PBEsol+DMFT gives tetragonal AgNi2AlO4 [I-42m, no. 121] (at the lattice parameters of AgZn2AlO4) a largest screened d-shell local moment in the paramagnetic phase of 1.922 μ_B and a largest instantaneous d-electron local moment of 1.948 μ_B.

HSE12 predicts that Y3Sc2GaN6 [P4/mmm] has a calculated Eg^dir of 1.521 eV, a Voigt–Reuss–Hill shear modulus of 139.2 GPa, a Hill Young's modulus EH of 335.6 GPa, an elastic modulus C11 of 381.5 GPa, an elastic modulus C12 of 76.77 GPa and an elastic modulus C13 of 107.8 GPa.

r2SCAN predicts that tetragonal CdAgCu [I4mm, no. 107] has a volume of 16.2 Å³/atom.

PET-OMat-S (machine-learned potential) gives tetragonal LaYGa2 [P4/mmm, no. 123] an elastic modulus C44 of 44.62 GPa, a VRH Poisson's ratio of 0.313, a longitudinal sound velocity vl (polycrystalline) of 3.854 km s⁻¹, a polycrystalline shear wave velocity of 2.010 km s⁻¹ and a ΘD (elastic) of 229.7 K.

r2SCAN gives Pt3Zn [I4/mmm] a ρ of 18.16 g/cm3, an average nearest-neighbor distance ⟨dNN⟩ of 2.750 Å, an a-axis lattice constant of 3.934 Å, a c of 7.690 Å and an average of the 12 shortest interatomic distances from the Pt site of 2.761 Å.

r2SCAN predicts that monoclinic Sn2Ge2S3Se [Cm, no. 8] ((001) in-plane biaxial strain of -2%) (remark: doubtful: it relaxed to a cell whose proportions differ from the given one's by over 8%) has a strain energy Es of 2.894 meV atom⁻¹ and an average in-plane normal stress (+ tensile, − compressive) of -0.919 GPa.

LAK gives tetragonal Zn3CoN [P4/mmm, no. 123] (uniaxial [001] strain of -1%) a calculated Eg of 0.00 eV.

r2SCAN predicts that orthorhombic Hf2ZrTiO8 [Cmm2, no. 35] ((001) in-plane biaxial strain of +1.2%) (remark: without LO-TO splitting) has a highest Γ-point phonon frequency of 779 cm⁻¹.

PBEsol predicts that hexagonal LaSH [P-6m2, no. 187] (remark: without LO-TO splitting) has a highest Γ-point phonon frequency of 1131 cm⁻¹.

SevenNet-l3i5+D3(BJ) (machine-learned potential) gives trigonal HfZr4S3Se7 [P3m1, no. 156] (remark: without LO-TO splitting) a highest Γ-point phonon frequency of 344 cm⁻¹.

HSE12s predicts that tetragonal Rh2ZnAl [P4/mmm, no. 123] (remark: without LO-TO splitting) has a highest Γ-point phonon frequency of 352 cm⁻¹.

HSE06 predicts that LaCr2Si2C [P4/mmm] (+1% uniaxial strain along [001], other dimensions held) has a density of states within about 0.2 eV of the Fermi energy of 0.301 states/eV per atom, a strain energy Es of 1.361 meV atom⁻¹ and a σ (uniaxial, tension positive) of 3.053 GPa.

WC predicts that trigonal Sc2InGaO6 [P-3m1, no. 164] has an effective mass of electrons of 0.29 m_0.

PET-OMat-S (machine-learned potential) gives cubic Ba2TaMnO6 [Fm-3m, no. 225] (remark: not the ground state) a min. optical phonon freq. at Γ (imag. as negative) of -302.3 cm⁻¹.

r2SCAN gives BaCuGe2 [R-3m] (on the lattice of BaPdGe2) (remark: doubtful) a 300 K lattice-scattering resistivity in the basal plane of 100.2 uOhm cm, a c-axis resistivity due to electron-phonon scattering at 300 K of 178.0 uOhm cm, a total EPC strength λ of 2.189 and an electron MFP at 300 K of 1.820 nm.

r2SCAN predicts that rhombohedral YAuSe2 [R-3m, no. 166] has a volume of 30.3 Å³/atom.

PET-OMAD-S (machine-learned potential) gives trigonal Al4N3As [P3m1, no. 156] (external pressure of 3 GPa) a min. optical phonon freq. at Γ (imag. as negative) of 19.21 cm⁻¹.

PBEsol gives tetragonal BaSrTe2 [P4/mmm, no. 123] (uniaxial [001] strain of +1%) a calculated Eg of 1.46 eV.

LDA predicts that cubic Ba2LuPO6 [Fm-3m, no. 225] has a reciprocal of the direction-averaged inverse hole effective mass of 1.783 m_0.

PBEsol predicts that tetragonal CuHg2BSe4 [I-4, no. 82] has a calculated Eg of 0.00 eV.

rigid-ion Morse (force field) predicts that Ca2Sn3O8 [C2/m] has a volume of 13.9 Å³/atom.

TASK predicts that orthorhombic Sr2CdPSb [Cmc21, no. 36] has a reciprocal of the direction-averaged inverse hole effective mass of 0.454 m_0.

r2SCAN predicts that TaAlB [Cmcm] (on the lattice of MoAlB) has a bulk resistivity at room temperature of 13.4 uOhm cm.

HSE06 gives CdZn3S3Te [P3m1] (-0.75% uniaxial strain along [1-100]) a min. optical phonon freq. at Γ (imag. as negative) of 40.30 cm⁻¹.